{"formula": "intermetallic UNi5", "sg": "F-43m", "case": "+2% biaxial strain parallel to (001)", "xc": "r2SCAN", "elastic strain energy [meV per atom]": 8.151, "avg. in-plane stress (+ = tension) [GPa]": 5.113}
{"formula": "ordered Ni3Si0.5Ge0.5", "sg": "P4/mmm", "case": "-2% strain applied along the [100] axis", "xc": "PET-OMat-S (machine-learned potential)", "elastic strain energy [meV per atom]": 2.577, "uniaxial stress (tension positive) [GPa]": -3.656}
{"formula": "InGaO3", "sg": "P61", "case": "-1% uniaxial strain along [0001]", "xc": "PET-MAD-S 1.6 (machine-learned potential)", "elastic strain energy [meV per atom]": 0.401, "uniaxial stress (tension positive) [GPa]": -0.802}
{"formula": "beta-MnB", "case": "-0.75% strain applied along the [010] axis", "xc": "PET-OMat-S (machine-learned potential)", "elastic strain energy [meV per atom]": 0.673, "uniaxial stress (tension positive) [GPa]": -3.282}
{"formula": "ZnLaGeI", "sg": "R-3m", "case": "(0001) in-plane biaxial strain of +3.6%, no out-of-plane cell relaxation", "xc": "rev-vdW-DF2", "elastic strain energy [meV per atom]": 20.41, "avg. in-plane stress (+ = tension) [GPa]": 3.133}
{"formula": "cesium yttrium thallium telluride (CsY2TlTe4)", "sg": "P-6m2", "case": "+1.2% biaxial strain parallel to (0001)", "xc": "PET-OMat-S (machine-learned potential)", "elastic strain energy [meV per atom]": 1.671, "avg. in-plane stress (+ = tension) [GPa]": 0.589}
{"formula": "scandium titanium nitride (Sc2Ti6N)", "sg": "Fm-3m", "case": "+1.5% strain applied along the [001] axis", "xc": "CHGNet 0.3.0 (machine-learned potential)", "elastic strain energy [meV per atom]": 0.257, "uniaxial stress (tension positive) [GPa]": 0.356}
{"formula": "rhombohedral Sb2Te3", "sg": "R-3m", "case": "+1.12% shear strain between [1-100] and [0001]", "xc": "rev-vdW-DF2", "elastic strain energy [meV per atom]": 0.370, "shear stress [GPa]": 0.319}
{"formula": "C6H4F8N2O6", "sg": "P-1", "case": "(100) in-plane biaxial strain of +1.6%, no out-of-plane cell relaxation", "xc": "r2SCAN+rVV10", "elastic strain energy [meV per atom]": 0.508, "avg. in-plane stress (+ = tension) [GPa]": 0.471}
{"formula": "intermetallic SrHg2InBi", "sg": "C2/m", "case": "+2% biaxial strain parallel to (010)", "xc": "vdW-DF", "remark": "doubtful", "elastic strain energy [meV per atom]": 3.173}
{"formula": "In2ZnGeO6", "sg": "R3", "case": "-0.8% strain applied along the [0001] axis", "xc": "r2SCAN", "elastic strain energy [meV per atom]": 0.490, "uniaxial stress (tension positive) [GPa]": -1.472}
{"formula": "hafnium niobium boride (Hf2Nb2B3)", "sg": "C2/m", "case": "+2% biaxial strain parallel to (001)", "xc": "PET-OMAD-S (machine-learned potential)", "elastic strain energy [meV per atom]": 11.13, "avg. in-plane stress (+ = tension) [GPa]": 6.250}
{"formula": "Pd2TeSeS2", "sg": "P1", "case": "+0.5% biaxial strain in the (001) plane", "xc": "PBEsol", "elastic strain energy [meV per atom]": 0.473, "avg. in-plane stress (+ = tension) [GPa]": 0.727}
{"formula": "intermetallic Ir7Pt", "sg": "Fmm2", "case": "+1.5% strain applied along the [001] axis", "xc": "PET-OMAD-S (machine-learned potential)", "elastic strain energy [meV per atom]": 4.806, "uniaxial stress (tension positive) [GPa]": 6.703}
{"formula": "Ga5InP2As4", "sg": "Pm", "case": "(001) in-plane biaxial strain of +2.4%, no out-of-plane cell relaxation", "xc": "PET-OMAD-S (machine-learned potential)", "elastic strain energy [meV per atom]": 12.58, "avg. in-plane stress (+ = tension) [GPa]": 3.476}
{"formula": "TaNb2Ru8Co", "sg": "Cm", "case": "-1% biaxial strain in the (001) plane", "xc": "MACE-MPA-0 (machine-learned potential)", "elastic strain energy [meV per atom]": 4.389, "avg. in-plane stress (+ = tension) [GPa]": -4.899}
{"formula": "Al3B2Sb5", "sg": "I-4m2", "case": "-3% biaxial strain parallel to (001)", "xc": "PET-MAD-S 1.6+D3(BJ) (machine-learned potential)", "elastic strain energy [meV per atom]": 16.18, "avg. in-plane stress (+ = tension) [GPa]": -3.651}
{"formula": "intermetallic PtPd2Au", "sg": "P4/mmm", "case": "+2% biaxial strain parallel to (001)", "xc": "HSE06", "remark": "doubtful", "elastic strain energy [meV per atom]": 4.806}
{"formula": "tetragonal RuTa", "case": "+1.5% strain applied along the [001] axis", "xc": "PET-OMat-S (machine-learned potential)", "elastic strain energy [meV per atom]": 2.439, "uniaxial stress (tension positive) [GPa]": 3.228}
{"formula": "PdInF6", "sg": "P-1", "case": "+2.4% uniaxial strain along [100]", "xc": "r2SCAN", "elastic strain energy [meV per atom]": 0.072, "uniaxial stress (tension positive) [GPa]": 0.590}
{"formula": "oxide argyrodite Li6PO5Br", "case": "+0.5% biaxial strain parallel to (001)", "xc": "SevenNet-0 (machine-learned potential)", "elastic strain energy [meV per atom]": 0.180, "avg. in-plane stress (+ = tension) [GPa]": 0.502}
{"formula": "ordered Ca3Sn0.5Si0.5O", "sg": "P4/mmm", "case": "-2.4% biaxial strain parallel to (110)", "xc": "SOGGA11", "elastic strain energy [meV per atom]": 10.80, "avg. in-plane stress (+ = tension) [GPa]": -2.917}
{"formula": "Fe5CoNi2", "sg": "I4/mmm", "case": "+2% biaxial strain in the (001) plane, other dimensions held", "xc": "MACE-MPA-0 (machine-learned potential)", "elastic strain energy [meV per atom]": 8.975, "avg. in-plane stress (+ = tension) [GPa]": 5.970}
{"formula": "ordered Ga0.5Al1.5NP", "sg": "P3m1", "case": "-0.75% biaxial strain parallel to (11-20)", "xc": "OFR2", "elastic strain energy [meV per atom]": 1.318, "avg. in-plane stress (+ = tension) [GPa]": -1.730}
{"formula": "intermetallic TiCoCu", "sg": "I4mm", "case": "+2.4% biaxial strain parallel to (001)", "xc": "MACE-MPA-0 (machine-learned potential)", "elastic strain energy [meV per atom]": 13.22, "avg. in-plane stress (+ = tension) [GPa]": 6.648}
{"formula": "Hf3TiS8", "case": "sheet, +1.5% biaxial strain in its plane", "xc": "PET-OMat-S (machine-learned potential)", "elastic strain energy [meV per atom]": 4.784, "average in-plane stress (tensile positive) [N/m]": 1.327}
{"formula": "intermetallic AuCu", "sg": "Pm-3m", "case": "+1.2% biaxial strain parallel to (001)", "xc": "CHGNet 0.3.0 (machine-learned potential)", "elastic strain energy [meV per atom]": -0.096, "avg. in-plane stress (+ = tension) [GPa]": -0.047}
{"formula": "YNiAl3", "sg": "Pnma", "case": "+1.5% uniaxial strain along [010]", "xc": "PET-OMAD-S (machine-learned potential)", "elastic strain energy [meV per atom]": 1.666, "uniaxial stress (tension positive) [GPa]": 2.074}
{"formula": "A-type Gd2O3", "case": "(11-20) in-plane biaxial strain of +1.6%, no out-of-plane cell relaxation", "xc": "rigid-ion Morse (force field)", "elastic strain energy [meV per atom]": 10.21, "avg. in-plane stress (+ = tension) [GPa]": 2.991}
{"formula": "C2H6N10O2", "sg": "P-1", "case": "+1% biaxial strain parallel to (001)", "xc": "rVV10", "elastic strain energy [meV per atom]": 0.353, "avg. in-plane stress (+ = tension) [GPa]": 0.632}
{"formula": "ε-Co3N", "case": "(10-10) in-plane biaxial strain of +1.6%, no out-of-plane cell relaxation", "xc": "SevenNet-l3i5 (machine-learned potential)", "elastic strain energy [meV per atom]": 5.311, "avg. in-plane stress (+ = tension) [GPa]": 5.273}
{"formula": "Sn2In3PdAg2Cu4", "sg": "Pm", "case": "+2% strain applied along the [001] axis", "xc": "PBEsol", "remark": "doubtful", "elastic strain energy [meV per atom]": 0.807}